Calculated properties

post-reaction complex of the ligand exchange NbCl<sub>5</sub> + Al(C<sub>2</sub>H<sub>5</sub>)<sub>3</sub> → Nb(C<sub>2</sub>H<sub>5</sub>)Cl<sub>4</sub> + Al(C<sub>2</sub>H<sub>5</sub>)<sub>2</sub>Cl in the gas phase, singlet by ωB97X-D3(BJ) -> ΔS(298 K, 1 bar) relative to separated reactants -188.3 J/(mol K), niobium–hydrogen interatomic distance for the additional bond joining the reactants 2.37 Å, order of the additional niobium-hydrogen bond between the two reacting species from Mayer analysis 0.13, chlorine–aluminum interatomic distance for the additional bond joining the reactants 2.30 Å, order of the additional chlorine-aluminum bond between the two reacting species from Mayer analysis 0.58, Σq_Hirshfeld (atoms of reactant 1) 0.05 e
the gas-phase ion-pair formation e⁻ + GaFBr2 → GaBr2⁺ + F⁻ + e⁻ by ωB97M-V//ωB97X-D3(BJ) (remark: not checked against measurements) -> 0 K thermochemical threshold energy 9.57 eV
an isolated pair of neutral Zr and Au atoms, lowest electronic state found, relative to the separate atoms by scalar-relativistic ωB97M-V (remark: not checked against measurements) -> interaction energy ΔE<sub>int</sub> at 0.8 Å 683.4 eV, interaction energy ΔE<sub>int</sub> at 0.9 Å 412.0 eV, interaction energy ΔE<sub>int</sub> at 1 Å 252.9 eV, interaction energy ΔE<sub>int</sub> at 1.1 Å 158.0 eV, interaction energy ΔE<sub>int</sub> at 1.2 Å 99.96 eV, interaction energy ΔE<sub>int</sub> at 1.3 Å 63.71 eV
hydrogenated amorphous silicon carbide (a-SiC:H, 42 at.% H, Si<sub>40</sub>C<sub>44</sub>H<sub>60</sub> cell), reaction Si-C + HF → Si-F + H-C of one molecule with one Si-C bond, lowest found in a search over such bonds by r2SCAN on r2SCAN+rVV10 geometries (remark: barely checked against measurements; the glass is a bond-switching model; probably about 0.2 eV too low, to judge by coupled cluster on molecules) -> relative TS energy ΔE<sub>TS</sub> (w.r.t. the gas-phase reactant and guest-free glass) 0.66 eV
amorphous SiO2 with 4.1 OH per nm², reaction O-H* + RuO4 → O-RuO3(OH)* at a full inhibitor layer of trimethoxy(propyl)silane (bound by Si(nPr)(OMe)3 + H* → SiC5H13O2* + CH4O; 2.8 per nm²), 1.45 nm² cell, gas at 10 Pa by transition-state theory on HSE06-D3(BJ)//r2SCAN+rVV10 (remark: not checked against measurements; an unconfirmed saddle; one patch of a glass that a learned potential made; the slab has a lower form; with estimated vibrations) -> log10 of the forward rate constant from the adsorbed state (s⁻¹) at 250 °C -8.8
BaPtSi (barium platinum silicide) [P2<sub>1</sub>3], r2SCAN structure by r2SCAN + Boltzmann transport with a constant mean free path (remark: not checked against measurements) -> [ρ(B) − ρ(0)]/ρ(0) (orbital, B ⊥ J, mean of three axes, Bλ = 100 T nm) 0.87 %, [ρ(B) − ρ(0)]/ρ(0) (orbital, B ⊥ J, mean of three axes, Bλ = 1000 T nm) 46 %, orbital contribution to the longitudinal magnetoresistance at Bλ = 100 T nm, averaged over x, y and z 0.42 %, orbital contribution to the longitudinal magnetoresistance at Bλ = 1000 T nm, averaged over x, y and z 15 %
a-In–Ga–Zn–O with cation ratio In:Ga:Zn = 2:2:1, In atom (bonded to 5 O; to 4 O without the defect; 3.98 Å from the defect) at interstitial H (charge -1; as H on metal; nearest metals In at 1.8 Å, In at 2.1 Å, Ga at 3.3 Å, Zn at 3.4 Å and In at 3.6 Å) by r2SCAN (remark: not checked against measurements; a learned potential made the glass; usually not the lowest form at this charge; without the cell's charged background, about 0.2 eV higher per unit of positive charge; with the core hole its sign may differ) -> ΔE<sub>B</sub>(In 1s, initial state) with respect to the pristine-film In average -0.13 eV, initial-state ΔBE(In 1s) vs. the same atom without the defect -0.16 eV
ordered Hf<sub>0.5</sub>Zr<sub>0.5</sub>O<sub>2</sub> [Pc], tungsten on the hafnium site, net spin 3 μB at charge -1 and 2 μB at charge -2 by HISS (remark: one charge is never the lowest (negative U)) -> mass-weighted displacement ΔQ between charge states -1 and -2 3.67 amu^½ Å, maximum atomic displacement between charge states -1 and -2 0.22 Å
zero-bias (short-circuit) wurtzite AlN(0001) capacitor with two IrO<sub>2</sub>-terminated SrIrO<sub>3</sub>(001) contacts, 8 cation planes thick, cubic perovskite SrIrO3 strained to fit the film, single domain by r2SCAN+rVV10 (remark: not checked against measurements; an electrode reconstructed; an interface reacted) -> P<sub>⊥</sub>(mid-film)/P<sub>⊥</sub>(bulk) 99 %
one added water molecule (whole or as two hydroxyls) in amorphous In-Zn oxide (In:Zn = 5:1), mean over sites beside voids by HSE06 (relaxed in HSE06) (remark: a learned potential made the glass; not checked against measurements, and a related check on crystals missed) -> E(2 OH) − E(intact molecule) -0.71 eV
HfO<sub>2</sub> (amorphous, 6.7 surface OH per nm²), surface O atom (bonded to 2 H and Hf; donating an H bond to Br, donating an H bond to O; 0.1 Å below the adsorbate-free surface's top heavy atom) beside reacted HBr (split into Br (with no bond to the surface) and H (on O)), coverage 0.84 per nm² by r2SCAN+rVV10 (remark: one small patch, and a learned potential made the glass; other products may be lower) -> min. O-H bond distance 0.97 Å, maximum O–H bond length 1.04 Å, O-Hf bond distance 2.21 Å, H-bond distance between its own H and the accepting O atom 1.51 Å, H-bond distance between its own H and the accepting Br atom 2.50 Å
gas-phase reaction TaEt3 → TaEt2 + Et by a collision-limit estimate on r2SCAN-D4//PBE0-D3(BJ) (remark: not checked against measurements; a ground state's spin is unsure) -> upper-bound log10 k(p→∞) at 200 °C, with k in s⁻¹ -9.0, upper-bound log10 k(p→∞) at 300 °C, with k in s⁻¹ -4.0, upper-bound log10 k(p→∞) at 400 °C, with k in s⁻¹ -0.5
substitutional Si on Ni sites at the Σ3 (112)[1-10] STGB in CsCl-structured NiAl, 4.98 solute atoms per nm² by r2SCAN + Landauer transport (remark: this method missed its lab check on pure metals' clean boundaries; the solute changed the boundary's structure; may not be converged) -> increase in resistance-area product over the clean boundary 0.527 fΩ m², area-normalized resistance 0.817 fΩ m², mean probability of electron backscattering at the interface 46.1 %, areal Landauer conductance 0.5644 ×10¹⁵ S/m²
amorphous In-Ga-Zn oxide (In:Ga:Zn = 1:3:2), O atom (bonded to 2 In and 2 Zn; 3.11 Å from the defect) at interstitial H (charge +1; as a hydroxyl; nearest metals Zn at 2.4 Å, Zn at 2.5 Å, In at 2.6 Å, Ga at 2.6 Å and In at 2.7 Å) by LAK on r2SCAN geometries (remark: such values missed their lab check; a learned potential made the glass) -> ¹⁷O QCC (C_Q) 1.66 MHz
reaction Ta((CH3)3CNH)(NH2)* → Ta((CH3)3CN)(NH2)* + H* on N-terminated ε-TaN(10-11) by harmonic transition-state theory on rev-vdW-DF2 (remark: this method missed its lab check on barriers; the barrier may be too low, as DFT didn't follow the whole path) -> log₁₀ of the forward rate constant k<sub>f</sub> (s⁻¹) at 200 °C 8.4, log₁₀ of the forward rate constant k<sub>f</sub> (s⁻¹) at 300 °C 9.4, log₁₀ of the forward rate constant k<sub>f</sub> (s⁻¹) at 400 °C 10.1, log10 of the backward rate constant in site⁻¹ s⁻¹ at 300 °C and unit coverages -1.6
gas-phase oxidative addition Rh(C2H4)Cp + H2O → RhH(C2H4)Cp(OH) by PBE0-D3(BJ)//ωB97X-D3(BJ) (remark: the same calculation in ωB97M-V missed its lab check on transition metals' reaction enthalpies) -> 298 K reaction enthalpy -15.3 kJ mol⁻¹
NaCl-type GaN with 16.7% Zn and 8.33% Nb substitution on the cation sublattice, stress-free, one quasi-random Ga36Zn8Nb4N48 cell by HSE06 on r2SCAN+rVV10 geometries (remark: the same calculation in r2SCAN+rVV10 missed its lab check) -> energy above the wurtzite phase 743.5 meV per formula unit
amorphous InGaZnO4 (cooled at 3 K/ps), O atom (neighbours Ga at 1.86 Å (which has 3 O), Zn at 1.95 Å (4 O), Zn at 2.09 Å (5 O), In at 2.27 Å (6 O); 3.51 Å from the defect) at an O vacancy holding one H (charge 0; as H on metal; the missing O was bonded to 1 In, 1 Ga and 1 Zn; nearest metals Ga at 2.0 Å, In at 2.0 Å, Zn at 2.1 Å, Zn at 2.8 Å and Ga at 3.0 Å) by LAK on r2SCAN geometries (remark: not checked against measurements; a learned potential made the glass; it may ionize in a larger cell; this form is never the stable one in HSE06) -> A<sub>iso</sub>(¹⁷O) -44.8 MHz, principal value of A(¹⁷O) with the smallest magnitude -37.3 MHz, intermediate-magnitude principal value of the ¹⁷O hyperfine tensor -37.4 MHz, oxygen-17 principal hyperfine parameter A of largest magnitude -59.7 MHz
first transition state in the aqueous oxidation of the Si-Sn bond of SiF3-SnH3 (a cluster model of SiGeSn) by HO2⁻, 3 further explicit waters, etchant at 1 mol/L, multistep oxidation; at this point: Si-O forms and H transfer by B3LYP-D4/C-PCM -> Si–Sn distance to the leaving group 2.571 Å, magnitude of the unstable-mode frequency 42 1/cm, internuclear distance of the nascent Si–O bond 2.947 Å, angle between the incoming and leaving groups at the reaction center 79 deg
SiI3 adsorbed on Sc/Si-terminated ScSi(010) (axes c < a < b) by RPBE//rev-vdW-DF2 (remark: the same calculation in rev-vdW-DF2 missed its lab check; the program warned about an electronic state; some starts fell apart, so it may be short-lived) -> formation energy taking HI(g), SiH<sub>4</sub>(g) and H<sub>2</sub>(g) as reference states -3.76 eV
near-interface N dangling bond back-bonded to two Si for Si<sub>3</sub>N<sub>4</sub> on Si(001), 3.1 Å into the amorphous Si3N4 from interface 1 by TASK (remark: one site in one model; one charge is only metastable; the glass itself may hold the carrier; the same calculation in HSE06 missed its lab check) -> (0/-1) charge transition level above the Si VBM -0.51 eV
D019 MoRh<sub>3</sub>, r2SCAN structure by PBEsol + Boltzmann transport with a constant mean free path (remark: not checked against measurements) -> [ρ(B) − ρ(0)]/ρ(0) (orbital, B ⊥ J, mean of three axes, Bλ = 100 T nm) 1.1 %, [ρ(B) − ρ(0)]/ρ(0) (orbital, B ⊥ J, mean of three axes, Bλ = 1000 T nm) 35 %, orbital contribution to the longitudinal magnetoresistance at Bλ = 100 T nm, averaged over x, y and z 0.35 %, orbital contribution to the longitudinal magnetoresistance at Bλ = 1000 T nm, averaged over x, y and z 6.7 %
dissociative electron capture by gaseous ReOCl<sub>2</sub> to give ReCl<sub>2</sub> + O⁻ by ωB97M-V//ωB97X-D3(BJ) (remark: not checked against measurements) -> 0 K thermochemical threshold energy 4.98 eV
borophosphosilicate glass with three B and two P to 14 Si (modelled as Si28B6P4O75), reaction B-O + HCl → B-Cl + H-O of one molecule with one B-O bond, at one 1.37 Å bond picked for a low transition state, with the attacked B bonded to 3 O, and the leaving O to 1 B and 1 Si at an angle of 127° to the bond by transition-state theory on r2SCAN+rVV10 (remark: not checked against measurements; the glass is a bond-switching model; may be several orders of magnitude too high; the attacked bond doesn't fully break; no tunnelling or back reaction) -> lg k at 25 °C (rate constant k in s⁻¹, reactant molecule already beside the bond) -2.6, base-10 logarithm of the per-bond reaction rate in s⁻¹ under equilibrium with the gas phase (p = 1 bar, T = 25 °C) -6.5
Mg at the coincidence interface of Mo(001) with TiN(001), one solute atom per 0.79 nm², matched at 8:9 surface cells, rotated by 45°, TiN strained by -0.7% and -0.7% by PBEsol (remark: the same calculation in r2SCAN missed its lab check; an idealized interface, with no sites tried inside the TiN) -> Rice-Wang change in work of separation per solute atom, solute on the Mo fracture surface (negative if embrittling) -1.40 eV
neutral Kr atom interacting with a neutral Tc atom in vacuum, lowest electronic state found, relative to the separate atoms by scalar-relativistic Hartree-Fock (remark: not checked against measurements) -> interaction energy ΔE<sub>int</sub> at 0.3 Å 9595.0 eV, interaction energy ΔE<sub>int</sub> at 0.35 Å 6416.6 eV, interaction energy ΔE<sub>int</sub> at 0.4 Å 4517.6 eV, interaction energy ΔE<sub>int</sub> at 0.45 Å 3268.8 eV, interaction energy ΔE<sub>int</sub> at 0.5 Å 2329.1 eV, interaction energy ΔE<sub>int</sub> at 0.6 Å 1269.4 eV
Si [Fd-3m], Al_Si at the (111) CTB, charge 0, with its carrier, as in a heavily doped crystal by r2SCAN (VASP) -> relaxation volume far from the fault 5.3 Å^3
wurtzite GaN, nickel on the gallium site, charge 0, spin 3/2, about C3v symmetry, nucleus: Ga with 4 N at 1.94 to 1.96 Å, 3.17 Å from the atom with the most spin, mean of 3 alike, the lower in isotropic coupling's size of 2 such by HSE06 -> ⁶⁹Ga quadrupole coupling constant 2.71 MHz, asymmetry parameter η 0.52, Voronoi atomic spin population ρ 0.004 electrons, l = 1 component of the spin population in the atom's PAW sphere 0.001 electrons, d-orbital spin population in the atom's PAW sphere 0.004 electrons
structurally rearranged NH<sub>2</sub>- and NH-functionalized amorphous Si<sub>3</sub>N<sub>4</sub> that has adsorbed 5.2 HCl molecules per square nanometer, 1.16 nm² cell by r2SCAN+rVV10 (remark: a rebuilt layer, which a real surface needn't reach; from a provisional projection; one patch of a glass that a learned potential made) -> mean Cl-Si ICOHP for added Cl bonded to 1 Si -6.97 eV, mean ICOBI per Cl–Si bond, added Cl with 1 Si neighbours 0.78
an isolated pair of neutral Ca and Se atoms, lowest electronic state found, relative to the separate atoms by scalar-relativistic MP2 (remark: not checked against measurements; less sure, as one determinant describes the pair poorly) -> interaction energy ΔE<sub>int</sub> at 1.3 Å 35.53 eV
metal-insulator-metal stack (amorphous HfO<sub>2</sub>, TiN(001) electrodes), added O atom (bonded to 5 Ti at 2.05 to 2.26 Å; in the electrode's outer plane) at O on N's site (in the electrode's outer plane) in a stack by PBEsol ΔSCF on r2SCAN geometries (remark: atoms' shifts narrowly missed their lab check; one small model of the interface; the stack has a lower, rebuilt form; the shift's zero is unsure by a few tenths of an eV) -> shift in the oxygen 1s core-electron binding energy from its mean between 3 and 5.5 Å from the metal in defect-free amorphous HfO<sub>2</sub> -0.60 eV, O 1s ΔBE, initial-state part (ref. mean line 3–5.5 Å from the metal in defect-free a-HfO<sub>2</sub>) 0.15 eV, total minus initial-state O 1s binding-energy shift, both referenced to the average 3–5.5 Å from the metal in amorphous HfO<sub>2</sub> without the defect -0.75 eV
bare Mo(110) slab, reaction BuNH2 → C4H10N* + H* (by C-H scission; BuNH2 = butylamine), 1.12 nm² cell, gas at 10 Pa by transition-state theory on r2SCAN+rVV10 (remark: this method missed its lab check on sticking probabilities) -> Arrhenius activation energy for reaction from the adsorbed state (250 °C) 0.46 eV, log10(ν / s⁻¹) of the reaction out of the adsorbed state at 250 °C 12.4, log10 of the forward rate constant from the adsorbed state (s⁻¹) at 250 °C 8.0, log10 of the rate constant of the reverse reaction in s⁻¹ at 250 °C 3.1, log10 of the fraction of impinging molecules that react at 250 °C 0.0